Computed values

At the r2SCAN+rVV10 shifted to the HSE06 gap level, tetragonal SmPoCl (P4/nmm) (remark: 4f levels left out) shows a calculated absorption onset energy minus bandgap of 0.29 eV, a direct absorption onset at α = 10 μm⁻¹ of 2.40 eV, a direct contribution to the absorption coefficient at 589 nm of 5.0 per μm and an ideal PCE at 0.5 μm absorber thickness (direct transitions only) of 20.4 %.

According to r2SCAN shifted to the HSE06 gap+SOC, hexagonal BiTeBr (bismuth tellurobromide) (P63mc) has a calculated absorption onset energy minus bandgap of 0.06 eV, a direct absorption onset at α = 10 μm⁻¹ of 1.53 eV, a direct contribution to the absorption coefficient at 589 nm of 20 per μm and an ideal PCE at 0.5 μm absorber thickness (direct transitions only) of 22.6 %.

At the r2SCAN+rVV10 shifted to the HSE06 gap level, rhombohedral Na4DySc3Te8 (R-3m) (remark: 4f levels left out) shows a calculated absorption onset energy minus bandgap of 0.63 eV, a direct absorption onset at α = 10 μm⁻¹ of 2.26 eV, a direct contribution to the absorption coefficient at 589 nm of 0.66 per μm and an ideal PCE at 0.5 μm absorber thickness (direct transitions only) of 15.1 %.

According to r2SCAN shifted to the HSE06 gap, tetragonal FrTcF8 (P4/nmm) has a calculated absorption onset energy minus bandgap of 0.42 eV, a direct absorption onset at α = 10 μm⁻¹ of 3.66 eV, a direct contribution to the absorption coefficient at 589 nm of 0.00 per μm and an ideal PCE at 0.5 μm absorber thickness (direct transitions only) of 3.2 %.

According to r2SCAN+rVV10 shifted to the HSE06 gap, Cs2CuI2Br4 (I4/mmm) has a calculated absorption onset energy minus bandgap of 0.61 eV, a direct absorption onset at α = 10 μm⁻¹ of 2.49 eV, a direct contribution to the absorption coefficient at 589 nm of 2.9 per μm and an ideal PCE at 0.5 μm absorber thickness (direct transitions only) of 16.8 %.

At the r2SCAN+rVV10 shifted to the HSE06 gap level, trigonal Cs2SnAs2S6 (P-3m1) shows a calculated absorption onset energy minus bandgap of 0.89 eV, a direct absorption onset at α = 10 μm⁻¹ of 3.17 eV, a direct contribution to the absorption coefficient at 589 nm of 1.2 per μm and an ideal PCE at 0.5 μm absorber thickness (direct transitions only) of 11.2 %.

According to r2SCAN shifted to the HSE06 gap, La2AgPtO6 (C2/m) has a calculated absorption onset energy minus bandgap of 0.09 eV, a direct absorption onset at α = 10 μm⁻¹ of 1.53 eV, a direct contribution to the absorption coefficient at 589 nm of 29 per μm and an ideal PCE at 0.5 μm absorber thickness (direct transitions only) of 29.7 %.

At the r2SCAN shifted to the HSE06 gap level, monoclinic AgRhF5 (C2/c) shows a calculated absorption onset energy minus bandgap of 0.02 eV, a direct absorption onset at α = 10 μm⁻¹ of 1.03 eV, a direct contribution to the absorption coefficient at 589 nm of 6.0 per μm and an ideal PCE at 0.5 μm absorber thickness (direct transitions only) of 30.8 %.

At the r2SCAN shifted to the HSE06 gap+SOC level, monoclinic BiMgS2Cl (C2/m) shows a calculated absorption onset energy minus bandgap of 0.14 eV, a direct absorption onset at α = 10 μm⁻¹ of 2.81 eV, a direct contribution to the absorption coefficient at 589 nm of 0.00 per μm and an ideal PCE at 0.5 μm absorber thickness (direct transitions only) of 9.0 %.

According to r2SCAN+U shifted to the HSE06 gap, rhombohedral CdMn2SnO6 (R3) has a calculated absorption onset energy minus bandgap of 0.23 eV, a direct absorption onset at α = 10 μm⁻¹ of 1.94 eV, a direct contribution to the absorption coefficient at 589 nm of 28 per μm and an ideal PCE at 0.5 μm absorber thickness (direct transitions only) of 22.1 %.

At the r2SCAN+rVV10 shifted to the HSE06 gap level, monoclinic Sr2ZnSbAs (P21/m) shows a calculated absorption onset energy minus bandgap of 0.68 eV, a direct absorption onset at α = 10 μm⁻¹ of 1.98 eV, a direct contribution to the absorption coefficient at 589 nm of 19 per μm and an ideal PCE at 0.5 μm absorber thickness (direct transitions only) of 15.7 %.

At the r2SCAN+U+rVV10 shifted to the HSE06 gap level, orthorhombic Ti2I3Br (Pmn21) shows a calculated absorption onset energy minus bandgap of 0.17 eV, a direct absorption onset at α = 10 μm⁻¹ of 3.67 eV, a direct contribution to the absorption coefficient at 589 nm of 0.00 per μm and an ideal PCE at 0.5 μm absorber thickness (direct transitions only) of 7.5 %.